First-principles data

v2-sregTM run on Hf2Mo [Cmcm] finished: calculated band gap = 0.0 eV